DFT results

Calculations on Mn on Ga's site next to a vacancy of N in wurtzite GaN in P63mc (charge -1, spin 2, about C1 symmetry, nucleus: N with 4 Ga at 1.92 to 1.97 Å, 3.59 Å from the atom with the most spin, mean of 2 alike) with PBEsol on HSE06 geometries (remark: may be spin-contaminated) yield an isotropic ¹⁴N hyperfine coupling a of -3.40 MHz, an axial ¹⁴N hyperfine coupling b (A∥ = a + 2b) of -0.16 MHz, a quadrupole coupling eQVzz/h of ¹⁴N of -0.20 MHz and a net spin on the atom (in its Voronoi cell) of -0.021 electrons.
With r²SCAN+rVV10, we obtain for a C atom (bonded to 2 H, C and Zn, and to Zr of the surface) of intact adsorbed ZnEt2 on clean m-ZrO2(-111) (coverage = 0.75/nm2) a bond length C-H of 1.10 Å, a bond length C-C of 1.53 Å, a bond length C-Zn of 2.03 Å, a bond length C-Zr (to the surface) of 2.82 Å and a height above the adsorbate-free surface's top heavy atom of 1.8 Å.
Calculations on a Zn atom (bonded to 4 O; 3.96 Å from the defect) at an O vacancy holding one H (charge +1; as H on metal; the missing O was bonded to 1 Ga and 3 Zn; nearest metals Zn at 2.0 Å, Zn at 2.0 Å, Ga at 2.1 Å, Zn at 2.1 Å and Ga at 3.2 Å) in a-GaZnO (Ga:Zn = 1:1) with HSE06 on r²SCAN geometries (remark: such values missed their lab check; a learned potential made the glass) yield a quadrupole coupling C_Q of ⁶⁷Zn of -17.6 MHz.
Calculations on a Zn atom (bonded to 5 O; to 4 O without the defect; 2.49 Å from the defect) at interstitial H (charge -1; as a hydroxyl; nearest metals Zn at 2.5 Å, Zn at 2.5 Å, In at 2.7 Å, Ga at 2.7 Å and Zn at 3.2 Å) in amorphous oxide with a metal composition of In:Ga:Zn = 2:1:3 with HSE06 on r²SCAN geometries (remark: such values missed their lab check; a learned potential made the glass; it may ionize in a larger cell; metals trap two of the electrons, and in HSE06 such forms are almost never as stable as charge +1; the sign means little, as η is near 1) yield a quadrupole coupling C_Q of ⁶⁷Zn of 15.2 MHz.
With r²SCAN ΔSCF, we obtain for the nearest metal to an H on metal at an O vacancy holding two H (charge 0) in amorphous oxide with a metal composition of In:Ga:Zn = 1:2:1 (remark: not checked against measurements; a learned potential made the glass; some sites include a lasting rearrangement of the glass) a core-level Ga 2p binding-energy shift (relative to its element's mean in the defect-free film, mean over 9 sites where that is Ga) of -0.07 eV, a core-level Ga 2p binding-energy shift (relative to its element's mean in the defect-free film, lowest of 9 sites where that is Ga) of -0.39 eV, a core-level Ga 2p binding-energy shift (relative to its element's mean in the defect-free film, highest of 9 sites where that is Ga) of 0.25 eV, a scatter (1σ) of the core-level Ga 2p binding-energy shift (over 9 sites where that is Ga) of 0.22 eV, a core-level Ga 2p binding-energy shift (relative to its element's mean in the defect-free film, mean over the 5 sites where it's bonded to 3 O and 1 H) of -0.02 eV and a core-level Ga 2p binding-energy shift (relative to its element's mean in the defect-free film, mean over the 4 sites where it's bonded to 4 O and 1 H) of -0.14 eV.
Calculations on the (Ga_As–Vac_As) defect complex in zincblende GaAs (N↑ − N↓ equivalent to 0 μB at q = +1 and 1 μB at q = 0, higher-lying local minimum at q = 0) with DD-r²SCAN yield a transition level above valence band (+1/0) of 0.42 eV and a transition level below conduction band (+1/0) of 0.92 eV.
Calculations on polar orthorhombic (Pca21) Hf0.5Zr0.5O2 with Be on 3.12% of the cation sites and compensating vacancies on 1.56% of the O sites ((001) film, biaxial strain ε = 0%, one Zr16Hf15BeO63 quasirandom cell, lowest-lying unconstrained +P to −P path found, 32 f.u.) with r²SCAN (remark: not checked against measurements) yield a switching barrier of 28.5 meV per formula unit.
Calculations on CH3* on N(CH3)2-precovered Mo(321), 3.6 N(CH3)2 nm⁻² (surface cell area 1.11 nm²) with r²SCAN+rVV10//rev-vdW-DF2 (remark: the same calculation in rev-vdW-DF2 missed its lab check on clean surfaces) yield an adsorption energy (negative if bound) of -2.28 eV and a change in adsorption energy from the clean surface (positive if weaker) of 0.55 eV.